Simulation summary

When SrAlGaPo₄ (space group #23) is calculated with PET-MAD-S 1.6+D3(BJ) (machine-learned potential), the lowest optical phonon frequency at Γ (imaginary shown as negative) is 35.13 cm⁻¹.
When Fr₂BaSrF₆ (space group #225) (biaxial ε∥ = +2%, (111) plane) is calculated with PET-MAD-S 1.6 (machine-learned potential), the lowest optical phonon frequency at Γ (imaginary shown as negative) is -45.90 cm⁻¹.